Calculations on Cd$_{3}$MgO$_{4}$ in Cmmm, #65 with r2SCAN shifted to the HSE06 gap yield a n(0) of 2.13, an ion-clamped dielectric constant of 4.54, a real refractive index (589 nm) of 2.24, a birefringence Δn at long wavelengths of 0.022, a Δn(589 nm) of 0.026 and an optical absorption edge at 1 μm⁻¹ (direct transitions only) of 2.85 eV.
Calculations on Cd$_{2}$CsF$_{6}$ in P-31m, #162 with r²SCAN yield a V/N of 21.2 Å³ per atom.
With r²SCAN, we obtain for RhVNb in Imma, #74 a niobium electric field gradient (V$_{zz}$) of 1.05 ×10²¹ V/m², an electric field gradient asymmetry η at the niobium nucleus of 0.43, a modulus of the niobium nuclear quadrupole coupling e²Qq/h of 8.11 MHz, a highest ν$_{NQR}$(Nb) of 1.33 MHz, a vanadium electric field gradient (V$_{zz}$) of -1.27 ×10²¹ V/m² and an electric field gradient asymmetry η at the vanadium nucleus of 0.90.
With r2SCAN+rVV10, we obtain for MgCs$_{2}$Br$_{4}$ in P2$_{1}$/m, #11 a density-of-states mass of conduction electrons of 0.36 m₀, an electron effective density of states (Nc) at room temperature of 5.5e+18 cm^-3, an energy distance from the lowest conduction band to the next of 1.25 eV, a hole effective mass m$_{p}$* of 1.6 m₀, a hole density-of-states effective mass of 6.7 m₀ and an effective density of states in the valence band at room temperature of 4.3e+20 cm^-3.